Simulation summary

| compound | space group | system | method | remark | energy of the highest transition state relative to the substitutional impurity [eV] |
|---|---|---|---|---|---|
| Ti (titanium) | P6_3/mmc | diffusion of interstitial Cu | DFT-r2SCAN | this method missed its lab check | 2.02 |
| Nb (niobium metal) | Im-3m | diffusion of interstitial Cu | DFT-r2SCAN | this method missed its lab check | 2.36 |
| Ta (tantalum metal) | P4_2/mnm | diffusion of interstitial Ru | optB86b-vdW on r²SCAN geometries | the same calculation in r2SCAN missed its lab check | 4.21 |